Cd2SnS2Te in I4/mmm, on the lattice of Pb2SnS2Te / GGA-PBEsol / electronic density of states near the Fermi level (within about 0.2 eV): 0.204 states/eV per atom
TiPtAl in P63/mmc, no. 194 / LAK / formation energy: -0.97 eV atom⁻¹
TiRuNi3Al3 in Amm2, no. 38 / GGA-PBEsol / volume per atom: 12.5 Å3/atom
UPdGe in P-62m, no. 189 / BEEF-vdW / net magnetization: 0.89 Bohr magnetons per atom
Ta5Cr4 in I4/mmm, no. 139 / GGA-PBEsol / electronic density of states near the Fermi level (within about 0.2 eV): 0.913 states/eV per atom
Sn4Ta4TeSe3 in I4mm, no. 107, +1% biaxial strain in the (001) plane / TASK / electronic density of states near the Fermi level (within about 0.4 eV): 0.345 states/eV per atom
NaLa2TaO6 in P21/c, +1.5% shear strain between [010] and [001] / GGA-PBEsol (remark: doubtful) / electron band mass: 2.42 m₀
C10H6F6N2O2 in P-1, no. 2 / GW (G0W0 from r2SCAN) / calculated smallest valence-to-conduction band gap at the same k-point: 5.619 eV